Simulation summary

Q: What does r2SCAN+D3(BJ)-ATM give for C20H14N2 (space group P-1)?
A: The electron effective mass is 2.96 electron masses.

Q: What does GGA-PBEsol give for In2Ga3P5 (space group No. 8)?
A: The electron effective mass is 0.08 electron masses.

Q: What does LDA give for CHP5O3 (space group No. 9)?
A: The electron effective mass is 0.78 electron masses.

Task: estimate the GGA-PBEsol result for KYbBr3 (space group No. 221) (+1.5% biaxial strain in the (111) plane, other dimensions held).
Answer: electron effective mass 0.36 electron masses

Task: estimate the GGA-PBEsol result for Zn2OCl2 (space group No. 70) (+1.5% uniaxial strain along [001], other dimensions held).
Answer: electron effective mass 0.30 electron masses

Task: estimate the r2SCAN+rVV10 result for YOBr (space group No. 129) (on the lattice of SbOBr).
Answer: electron effective mass 0.64 electron masses

Q: What does LDA give for C3H6N8 (space group No. 2) (at 4 GPa) (remark: doubtful)?
A: The electron effective mass is 4.55 electron masses.

Task: estimate the GGA-PBEsol result for Mg2SnS4 (space group Fd-3m).
Answer: electron effective mass 0.10 electron masses

Task: estimate the GGA-PBEsol result for ilmenite-type CaSnO3 (+0.75% shear strain between [0001] and [1-100]).
Answer: electron effective mass 0.37 electron masses

Task: estimate the GGA-PBEsol result for cubic perovskite CsPbCl3 (-2% biaxial strain in the (001) plane).
Answer: electron effective mass 0.23 electron masses

Q: What does HSE give for LiLu2NbO6 (space group P21/c)?
A: The electron effective mass is 1.26 electron masses.

Q: What does rSCAN give for SnBr2 (space group Pnma) (-1.5% uniaxial strain along [001])?
A: The electron effective mass is 0.55 electron masses.